[binary-encounter-Bethe (BEB) theory on G0W0 levels//ωB97X-D3(BJ)] gaseous GeMe3(SiMe3), name: trimethyl(trimethylsilyl)germane (remark: not checked against measurements): total cross section for ionization by electron impact at 10 eV = 0.243 Å², total cross section for ionization by electron impact at 12 eV = 1.38 Å², total cross section for ionization by electron impact at 15 eV = 4.24 Å², total cross section for ionization by electron impact at 20 eV = 11.0 Å², total cross section for ionization by electron impact at 30 eV = 20.0 Å², total cross section for ionization by electron impact at 50 eV = 26.5 Å²